Simulation summary

TASK predicts that tetragonal Y$_2$Ir$_3$NiAl$_4$ (#115) has a density of states within about 0.4 eV of the Fermi energy of 0.475 states/eV per atom.

SOGGA gives hexagonal CaNbB$_4$ (11$\bar{2}$0) (#191) (slab thickness = 4.6 Å) (remark: doubtful: it includes the strain energy of another functional's geometry) a surface energy σ of 2.91 J/m2.

r2SCAN+D3(BJ) predicts that the point defect $\mathrm{Ge_{Sb}}$ (3-fold site) in stibnite (antimony sulfide) (substitution level 1/16) has an energy of substitution of 0.81 eV.

BEEF-vdW gives Sn substituting for W (site 1 of 3) in W2N3 (Cm) (1 in 12) a density of states within about 0.4 eV of the Fermi energy of 0.200 states/eV per atom.

r²SCAN gives the neutral point defect $\mathrm{V_{Rb}}$ in monoclinic RbNaZnS$_2$ (#15) (30-atom host supercell) (remark: doubtful: the moment doesn't fit the electron count, so bands are partly filled on this k-mesh) a net μ$_{spin}$ per cell of 0.820 μ_B and a highest spin moment of any atom of 0.064 μ_B.

r²SCAN gives cubic NaAg$_3$ZrS$_4$ (#215) a formation energy per atom of -0.91 eV/atom.

PET-MAD-S 1.6 (machine-learned potential) gives the point defect $\mathrm{Si_{Sb}}$ in tetragonal CoNi$_2$Sb (#123) (substitution level 1/8) an energy of substitution of -1.21 eV.

SevenNet-0 (machine-learned potential) predicts that the neutral point defect $\mathrm{O_{i}}$ in monoclinic Hf$_3$GeO$_8$ (#10) (24-atom cell, chemical potentials of the pure elements) has a formation energy of 1.46 eV.

PBEsol+DMFT predicts that tetragonal PrRuGe (100) (#129) (slab thickness = 4.2 Å) (remark: 4f levels left out) has a calculated energy band gap of 0.00 eV.

GGA-PBEsol gives Ag substituting for Cu in TiNb3Co7Cu (R3m) (1 in 4) a density of states within about 0.4 eV of the Fermi energy of 1.372 states/eV per atom.

r2SCAN+rVV10 gives the point defect $\mathrm{Fe_{V}}$ in monoclinic Y$_2$VO$_5$ (#15) (substitution level 1/4) a net μ$_{spin}$ per cell of 7 μ_B and a highest spin moment of any atom of 3.624 μ_B.

r2SCAN+SOC predicts that tetragonal Nb$_5$Ga$_3$ (101) (#140) (slab thickness = 9.0 Å) (remark: doubtful: it includes the strain energy of another functional's geometry) has a surface energy σ of 2.24 J/m2.

r2SCAN+rVV10 predicts that tetragonal Ti$_4$Nb$_4$Zn (100) (#139) (slab thickness = 18.7 Å) has a density of states within about 0.2 eV of the Fermi energy of 1.198 states/eV per atom.

PBEsol+DMFT gives orthorhombic Ag$_2$Cu$_2$O$_3$ (#70) a max. long-lived d moment (PM state) of 0.819 μ_B and a maximum short-time (τ = 0) d-shell moment of 0.935 μ_B.

r2SCAN+SOC predicts that the (101) surface of V8W (I4/mmm) (11.3 Å film) has a density of states within about 0.2 eV of the Fermi energy of 1.250 states/eV per atom.

HSE predicts that the point defect $\mathrm{Si_{Ge}}$ in monoclinic La$_2$NiGeO$_6$ (#12) (substitution level 1/4) (remark: not the ground state; doubtful: it includes the strain energy of another functional's geometry) has an energy of substitution of -3.09 eV.

HSE predicts that tetragonal RbMg$_4$Bi$_3$ (#123) has a calculated maximum bandgap in the neighbourhood of the Fermi energy of 1.018 eV and a calculated energy of the lowest unoccupied state relative to the highest occupied state of 1.018 eV.

GGA-PBEsol predicts that trigonal LaAuAsH (#156) has a cell volume per atom of 18.0 Å³/atom.

GGA-PBEsol predicts that the neutral point defect $\mathrm{Cu_{i}}$ in triclinic GaAl$_2$N$_2$As (#1) (24-atom host supercell) has a density of states within about 0.4 eV of the Fermi energy of 0.128 states/eV per atom.

MACE-MPA-0 (machine-learned potential) predicts that P substituting for As in ZnIn2SnAs4 (I-42m) (1 in 16) has an energy of substitution of 0.01 eV.

r2SCAN+D3(BJ)-ATM gives a neutral Ag vacancy (next to 6 Ag and 6 In) in Ag5In4 (P-1) (36-atom cell, In-rich) (remark: doubtful: it includes the strain energy of another functional's geometry) a formation energy of 0.45 eV.

PET-OMat-S (machine-learned potential) predicts that the point defect $\mathrm{Zn_{Tl}}$ in trigonal YbPdTl (#157) (substitution level 1/9) has an energy of substitution of -0.34 eV.

PBEsol+DMFT gives orthorhombic Nb$_3$WMo$_8$ (#71) a calculated energy band gap of 0.00 eV.

rev-vdW-DF2 gives the point defect $\mathrm{W_{Sc}}$ in tetragonal ScZrRh$_2$ (#123) (substitution level 1/8) (remark: doubtful: it includes the strain energy of another functional's geometry) an energy of substitution of 2.68 eV.

When FePd3 (Pm-3m) is measured, the ordered moment is 2.7 μB (Cu3Au type, for Fe). HSE03 predicts that L12 FePd$_3$ has a density of states within about 0.2 eV of the Fermi energy of 0.368 states/eV per atom, a spin polarisation in the vicinity of the Fermi level of -44.74 % and a highest spin moment of any atom of 3.828 μ_B.

rev-vdW-DF2 gives the neutral point defect $\mathrm{V_{Te}}$ (site 2 of 4) in monoclinic Sn$_2$Ge$_3$SeTe$_4$ (#8) (30-atom cell, chemical potentials of the pure elements) (remark: doubtful: it includes the strain energy of another functional's geometry) a formation energy of 2.28 eV.

HSE gives the point defect $\mathrm{Sn_{As}}$ (site 6 of 6) in triclinic InGa$_3$Al$_2$As$_6$ (#1) (substitution level 1/12) a calculated maximum bandgap in the neighbourhood of the Fermi energy of 0.300 eV and a calculated energy of the lowest unoccupied state relative to the highest occupied state of 0.000 eV.

GGA-PBEsol predicts that cubic BaCuAs (001) (#198) (slab thickness = 6.6 Å) has a surface energy σ of 0.68 J/m2.

r²SCAN gives the neutral point defect $\mathrm{V_{N}}$ (site 3 of 5) in monoclinic Ga$_8$N$_7$P (#8) (32-atom host supercell) an average nearest-neighbor outward relaxation at the defect site of -0.017 Å and a max. displacement of host atoms of 0.279 Å.

WC predicts that Re substituting for Ge in chalcopyrite CdGeAs2 (I-42d) (1 in 8) (remark: doubtful) has a net μ$_{spin}$ per cell of 0.083 μ_B and a highest spin moment of any atom of 0.037 μ_B.

GGA-PBEsol gives the neutral point defect $\mathrm{H_{i}}$ in rhombohedral Ca$_2$SnBiO$_6$ (#146) (30-atom host supercell) a density of states within about 0.4 eV of the Fermi energy of 0.102 states/eV per atom.

LDA gives monoclinic Ca$_4$SnGeTe$_6$ (#12) (remark: doubtful: the cell and its end members may not have kept one structure) an alloy formation enthalpy from the Immm parent compounds Ca$_2$SnTe$_3$ and Ca$_2$GeTe$_3$ of 0.444 meV per atom.